Calculated properties

HfO$_{2}$, O PKA, m-phase (baddeleyite), a < b < c, β = 99°, 4 hafnium neighbours, supercell of 192 atoms at 0 K, launched ~3° off one bond's line, facing away from that neighbour, 43° from pointing at a bonded neighbour, angle to c 129°, closest approach of the path line 0.9 Å to the O atom 3.7 Å ahead, single 35.7 eV recoil event by r²SCAN molecular dynamics -> number of surviving Hf vacancies 0.00, number of surviving O vacancies 1, number of surviving interstitials, off-site atoms and antisites 1, number of atoms that replaced another atom of the same element 0.00, final displacement of the primary knock-on atom 4.5 angstrom
adsorbate-free Cu(111), N atom (bonded to C and Mo, and to Cu of the surface) of intact adsorbed Mo(NtBu)2(NMe2)2, θ = 0.67 nm⁻² by r²SCAN on r²SCAN+rVV10 geometries -> ground-state Bader charge of N -1.10 e, Bader atomic charge q(N) in the core-hole final state, hole charge counted -1.10 e, Bader electron gain ΔN of the adsorbate in response to core ionization (overestimates the transferred charge) 0.79
Ir(111), with a quarter layer of O in fcc hollows (2×2), C atom (bonded to 3 H and N; C-N 1.46 Å; one of 3 alike) of intact adsorbed Al(NMe2)3, coverage 0.98 per nm² by PBEsol ΔSCF on r²SCAN+rVV10 geometries (remark: its lab check passed, but had no case like this) -> C 1s core-level binding energy relative to E$_{F}$ (calibrated against one experimental peak) 285.36 eV
B4 ZnO, Cu at the Zn position next to Ga at the Zn position (Cu$_{Zn}$–Ga$_{Zn}$), most favourable atomic arrangement for each defect charge by HSEsol (remark: not checked against measurements) -> relaxation volume for q = +1, E$_{F}$ at the VBM 0.7 Å^3, charge-state +1 relaxation volume, Fermi level pinned to the conduction band edge 3.1 Å^3, dΔE_f/dε for (001) in-plane biaxial strain (positive in tension), q = +1, ε$_{F}$ = 0 at the VBM -50 meV/%, lowest slope of formation energy vs. tensile strain among defect orientations, uniaxial stress along [100], charge +1, Fermi level at the valence band maximum -27 meV/%, max. dE_f/dε over orientations (uniaxial stress ∥ [100], tensile ε > 0, q = +1, E$_{F}$ = E$_{VBM}$) -6 meV/%
atomic H adsorbed on Al/Ni-terminated NiAl(110) precovered with 22.4 Ni per nm², 0.94 nm² cell by rev-vdW-DF2 -> d(H_ads–Ni_surf), shortest 1.69 angstrom
alpha-quartz SiO$_{2}$, F at the O position next to Hf at the Si position (F$_{O}$–Hf$_{Si}$), total magnetization (μB): 0 for q = +1, 1 for q = 0, metastable minimum for q = 0 by HSE06 (remark: it has rearranged away from the named sites; one charge is never the lowest (negative U); the carrier changes its orbital on the way; one vibration describes it poorly; from an extrapolated curve; such barriers missed their lab check, and real ones can be far lower) -> electron capture barrier E$_{b}$ (classical, CCD, initial charge state q = +1) 0.02 eV, electron capture barrier from Marcus theory (initial charge state +1) 0.01 eV
amorphous indium gallium zinc oxide with an atomic ratio of In:Ga:Zn = 2:1:3, Zn atom (neighbours O at 1.91, 1.96, 2.02 and 2.11 Å; nearest metal Zn at 2.77 Å; 2.35 Å from the defect) at interstitial H (charge +1; as a hydroxyl; nearest metals Zn at 2.2 Å, Zn at 2.4 Å, Zn at 2.4 Å, Zn at 2.5 Å and Zn at 3.2 Å) by HSE06 on r²SCAN geometries (remark: such values missed their lab check; a learned potential made the glass; includes a lasting rearrangement of the glass) -> ⁶⁷Zn NQCC (C_Q) -25.9 MHz, electric field gradient asymmetry parameter 0.49
gaseous Pd(OH)(dmap), name: (1-dimethylamino-2-propoxo)(hydroxo)palladium by G0W0@ωB97X-D3(BJ)//ωB97X-D3(BJ) (remark: not checked against measurements) -> E$_{B}$ of occupied level 1 (numbered from the HOMO, degenerate levels grouped) 8.1 eV, E$_{B}$ of occupied level 2 (numbered from the HOMO, degenerate levels grouped) 8.6 eV, E$_{B}$ of occupied level 3 (numbered from the HOMO, degenerate levels grouped) 9.1 eV, E$_{B}$ of occupied level 4 (numbered from the HOMO, degenerate levels grouped) 9.4 eV, E$_{B}$ of occupied level 5 (numbered from the HOMO, degenerate levels grouped) 10.1 eV, E$_{B}$ of occupied level 6 (numbered from the HOMO, degenerate levels grouped) 11.1 eV